OH-terminated a-SiO$_2$, reconstructed, then dosed with HCl at 1.4 nm⁻², recoil ejection of H2O from the surface, non-covalently held H$_2$O, kicked as one body along the outward surface normal, O depth 2.30 Å from the topmost atom, 1.45 nm² cell, 0 K by r²SCAN (remark: a learned potential made the glass; on a coarse k-mesh that may miss the band edges) → calculated VBM–CBM gap of the slab before the recoil kick 6.42 eV
bare buckled-dimer Ge(100)-p(2×2) + Cl (6.3 nm⁻²), recoil ejection of Cl from the surface, PKA: outermost Cl with 1 Cl–Ge bond to the surface, direction: outward normal, cell: 1.28 nm², temperature: 0 K by r²SCAN (remark: on a coarse k-mesh that may miss the band edges) → calculated VBM–CBM gap of the slab before the recoil kick 1.34 eV